Within r2SCAN ΔSCF on r2SCAN+rVV10 geometries, an F atom (bonded to N; one of 2 alike) of intact adsorbed NF3 on pristine (001) facet of m-HfO<sub>2</sub> (adsorbate coverage of 0.95 per nm²) (remark: not checked against measurements; the surface is metastable, as it has a lower form; at best metastable, as a reacted form is lower; less sure, as electrons probably drifted into a level that the hole pulls down) is found to have a chemical shift ΔE<sub>b</sub> of the fluorine 1s binding energy relative to fluorine bonded to nitrogen in NF<sub>3</sub> vapour of -0.33 eV and a final-state effect on the F 1s core-electron binding energy shift from F bonded to N in gaseous NF<sub>3</sub> of -1.90 eV.